First-principles data

Calculations on a tetragonal P4mm PbZr0.5Ti0.5O3(001) slab between two Ni-terminated NiAl(001) contacts held at the same potential (16 cation planes thick, ending in (Zr,Ti)O2 below and PbO above, ordered alloy, CsCl-type NiAl strained to fit the film, abrupt single-domain model, polarized away from the top interface, at the interface that the polarization points toward) with r²SCAN+rVV10 (remark: not checked against measurements) yield an areal density of O(film)–Ni(electrode) contacts of 12.6 per nm², a minimum distance between O in the film and Ni in the electrode of 2.00 Å, a mean interfacial bond length between film O and electrode Ni of 2.00 Å, an areal density of Ti(film)–Ni(electrode) contacts of 12.6 per nm², a minimum distance between Ti in the film and Ni in the electrode of 2.62 Å and a mean interfacial bond length between film Ti and electrode Ni of 2.64 Å.